Simulation summary

Within r2SCAN meta-GGA, GeSe2 (Fdd2) (+5.4% shear strain between [100] and [010]) is found to have a mean distance to the nearest neighbour of 2.367 Å, a shortest distance from Ge to its first shell of neighbours of 2.357 Å and a longest distance from Ge to its first shell of neighbours of 2.391 Å.
Within HSE06+D3, 3R-WS2 (R3m, no. 160) (+1.5% shear strain between [1-100] and [11-20]) is found to have a mean distance to the nearest neighbour of 2.385 Å, a shortest distance from W to its first shell of neighbours of 2.385 Å and a longest distance from W to its first shell of neighbours of 2.397 Å.